Simulation summary

Within r2SCAN meta-GGA, Ho4Ir7Ge6 (Im-3m) is found to have a mean atomic volume of 17.0 Å^3/atom.
Zr3GeSi (Cmmm) was studied in G₀W₀@r²SCAN, where its τ_e at 2 eV (G₀W₀) equals 7.5 fs, its inelastic mean free path (IMFP) of 2 eV electrons from G₀W₀ equals 3.0 nm, its inelastic mean free path (IMFP) of 5 eV electrons from G₀W₀ equals 0.6 nm, its τ_h at 2 eV (G₀W₀) equals 4.7 fs and its hole IMFP at 2 eV (G0W0) equals 1.1 nm.
Sc5S7 (C2/m) was studied in GGA-PBEsol, where its magnetic moment equals 0.00 Bohr magnetons per atom.
InGa7As8 (F-43m) was studied in phonons at Γ and the response to a field (r²SCAN), where its relative permittivity ε_r (static, AMSET input) equals 14.1 and its effective polar-optical-phonon (POP) energy equals 34 meV.
Sr4ZrTi3O12 (I4mm) (gap: own) was studied in r²SCAN with the gap of HSE06, with independent particles, where its maximum principal long-wavelength index of refraction equals 2.13 and its Wemple–DiDomenico oscillator energy equals 7.9 eV.
SrLa2O4 (Fd-3m) was studied in r2SCAN meta-GGA, where its mass density equals 5.19 g/cm3, its ΔE vs. competing phases equals 72 meV atom⁻¹ and its cohesive energy (E_coh) equals 6.41 eV per atom.
Within r²SCAN+rVV10, Sc2GeSe (R-3m) is found to have a formation energy per atom of -1.44 eV per atom.
Within r²SCAN+rVV10, the (100) surface of TlBi2Te (P4/mmm) is found to have a surface energy per unit area of 0.42 J/m2.